{"compound": "Nb2CAs MAX phase", "space_group": "P63/mmc", "system": "neutral C vacancy, 32-atom cell, from the pure elements", "method": "r2SCAN", "formation energy [eV]": 1.9}
{"compound": "TaWMoS6", "system": "neutral S vacancy (next to 1 Ta and 2 W) in a sheet, 27-atom cell, from the pure elements", "method": "PBEsol", "formation energy [eV]": 3.2}
{"compound": "In3PAs2", "space_group": "No. 156", "system": "neutral vacant In site (next to 1 As and 3 P), 24-atom simulation cell, with respect to the elemental phases", "method": "SevenNet-l3i5+D3(BJ) (machine-learned potential)", "formation energy [eV]": 2.5}
{"compound": "ordered Hf0.75Ti0.25O2", "space_group": "No. 121", "system": "neutral vacant O site (4-fold site), 24-atom simulation cell, with respect to the elemental phases", "method": "PBE", "formation energy [eV]": 5.6}
{"compound": "delta-MoN", "space_group": "No. 186", "system": "neutral vacant N site (site 2 of 2), 32-atom supercell, N-rich conditions", "method": "PET-MAD-S 1.6 (machine-learned potential)", "formation energy [eV]": 2.2}
{"compound": "TiNi5", "space_group": "No. 216", "system": "neutral Ni-on-Ti antisite, 24-atom supercell, Ni-rich conditions", "method": "LDA", "formation energy [eV]": 1.6}
{"compound": "Ta3WC2", "space_group": "No. 156", "system": "neutral vacant C site (next to 6 Ta), 24-atom simulation cell, with respect to the elemental phases", "method": "PBEsol", "formation energy [eV]": 3.1}
{"compound": "ordered Mg0.5Zn0.5Te", "space_group": "No. 160", "system": "neutral Te-on-Zn antisite (site 2 of 2), 32-atom simulation cell, with respect to the elemental phases", "method": "PBEsol", "formation energy [eV]": 2.3}
{"compound": "CoGa2O4", "space_group": "No. 227", "system": "neutral interstitial Li, 28-atom simulation cell, with respect to the elemental phases", "method": "PBEsol", "remark": "doubtful: it includes the strain energy of another functional's geometry", "formation energy [eV]": -0.1}
{"compound": "SiO2", "space_group": "No. 1", "system": "neutral vacant Si site (site 3 of 4), 24-atom supercell, Si-rich conditions", "method": "MACE-MPA-0 (machine-learned potential)", "formation energy [eV]": 14.2}
{"compound": "CuPt-ordered GaP0.5As0.5", "system": "neutral P-on-As antisite, 28-atom simulation cell, with respect to the elemental phases", "method": "MACE-MPA-0 (machine-learned potential)", "formation energy [eV]": -0.2}
{"compound": "ordered Ta0.5Nb0.5C", "space_group": "No. 187", "system": "neutral vacant Nb site, 32-atom simulation cell, with respect to the elemental phases", "method": "PET-OMat-S (machine-learned potential)", "formation energy [eV]": 3.9}
{"compound": "MgAg3", "space_group": "No. 139", "system": "neutral Mg-on-Ag antisite (site 1 of 2), 32-atom supercell, Ag-rich conditions", "method": "PBEsol", "formation energy [eV]": 0.6}
{"compound": "MgAl2", "space_group": "No. 63", "system": "neutral vacant Al site (next to 8 Al and 4 Mg), 36-atom supercell, Al-rich conditions", "method": "r2SCAN", "remark": "doubtful: it includes the strain energy of another functional's geometry", "formation energy [eV]": 0.8}
{"compound": "NaLiTa2O6", "space_group": "No. 146", "system": "neutral vacant Li site, 40-atom simulation cell, with respect to the elemental phases", "method": "PBE", "formation energy [eV]": 4.7}
{"compound": "Mg3ZnS3O", "space_group": "Amm2", "system": "neutral Zn vacancy, 32-atom cell, from the pure elements", "method": "r2SCAN", "formation energy [eV]": 3.8}
{"compound": "ordered WS0.25Se1.75", "space_group": "No. 156", "system": "neutral Se-on-W antisite (site 1 of 4), 36-atom simulation cell, with respect to the elemental phases", "method": "LDA", "remark": "doubtful: it includes the strain energy of another functional's geometry", "formation energy [eV]": 5.1}
{"compound": "ZrTi3Si3Ge", "space_group": "No. 6", "system": "neutral vacant Si site (site 2 of 3), 32-atom simulation cell, with respect to the elemental phases", "method": "PBE", "formation energy [eV]": 2.6}
{"compound": "PtPdTe4", "space_group": "P21/c", "system": "neutral Pd vacancy, 24-atom cell, from the pure elements", "method": "optB88-vdW", "remark": "doubtful: it includes the strain energy of another functional's geometry", "formation energy [eV]": 0.4}
{"compound": "antiperovskite Ti3AlC", "system": "neutral C-on-Al antisite, 35-atom simulation cell, with respect to the elemental phases", "method": "PBEsol", "formation energy [eV]": 2.9}
{"compound": "ordered Sn0.5Si0.5O2", "space_group": "No. 20", "system": "neutral vacant O site (site 2 of 2), 24-atom simulation cell, with respect to the elemental phases", "method": "WC", "remark": "doubtful: it includes the strain energy of another functional's geometry", "formation energy [eV]": 3.4}
{"compound": "WTaN2", "space_group": "No. 187", "system": "neutral vacant W site, 36-atom simulation cell, with respect to the elemental phases", "method": "PBE", "remark": "doubtful: it includes the strain energy of another functional's geometry", "formation energy [eV]": -2.5}
{"compound": "LiInTe2", "space_group": "No. 123", "system": "neutral vacant Te site (next to 2 In and 4 Li), 32-atom simulation cell, with respect to the elemental phases", "method": "r2SCAN+D3(BJ)+SOC", "remark": "doubtful: it includes the strain energy of another functional's geometry", "formation energy [eV]": 0.3}
{"compound": "PdPtCd4Zn2", "space_group": "No. 25", "system": "neutral vacant Zn site (next to 8 Cd, 2 Pd and 2 Zn), 32-atom simulation cell, with respect to the elemental phases", "method": "PBE", "formation energy [eV]": 0.1}